Calculated properties

monoclinic HfO2 (P21/c), interstitial O, net spin 1 μB at charge -1 and 0 μB at charge -2; HSE06 hybrid DFT (remark: one charge is never the lowest (negative U); the host also self-traps holes; from an extrapolated curve; such barriers missed their lab check, and real ones can be far lower); classical barrier for hole capture at charge state -2 (configuration-coordinate diagram) 0.07 eV
β-trisilicon tetranitride, arsenic replacing nitrogen (As_{N}), N site type: 3 × Si at mean 1.74 Å, spin polarization 0 μB at q = 0 and 1 μB at q = -1; r2SCAN meta-GGA (remark: one charge is never the lowest (negative U); such barriers missed their lab check, and real ones can be far lower); classical barrier for hole capture at charge state -1 (configuration-coordinate diagram) 1.74 eV
4H-carborundum, vacancy–oxygen defect pair (V_{Si}–O_{C}), hexagonal C site plus cubic (k) Si site, M(q = 0) = 2 μ_B, M(q = -1) = 1 μ_B; HISS (remark: from an extrapolated curve; such barriers missed their lab check, and real ones can be far lower); classical e⁻ capture barrier (CCD curve crossing, q_initial = 0) 0.56 eV
c-elemental silicon, bismuth–vacancy pair (E center) (V_{Si}–Bi_{Si}), spin-polarized, total moment 2 μB at charge state +1 and 1 μB at charge state 0; DD-r²SCAN (remark: the spin is unsure; may be a broken-symmetry spin state; such barriers missed their lab check, and real ones can be far lower); classical barrier for hole capture at charge state 0 (configuration-coordinate diagram) 0.16 eV; Marcus activation energy for hole capture by the defect in charge state 0 0.02 eV